an O vacancy with added 2 F near the interface of amorphous SiO2 on amorphous InGaZnO4, 6.3 Å into the amorphous InGaZnO4 from interface 2
functional: hybrid DFT (HSE06)
remark: one site in one model; an unsure charge correction; a lower structure may be missing; its depth differs with its charge; not checked against measurements
F binding energy, positive when bound, referenced to 2 separate F_i 5.1 Å into a-InGaZnO₄, EF at the VBM of a-InGaZnO₄: 2.11 eV
dissociation energy into 2 separate interstitial F atoms 5.1 Å into amorphous InGaZnO₄ (positive if bound), Fermi level at midgap in amorphous InGaZnO₄: 2.11 eV
interstitial-F binding energy (positive if bound) relative to 2 separate F_i 5.1 Å into amorphous InGaZnO₄, Fermi energy at the a-InGaZnO₄ CBM: 2.11 eV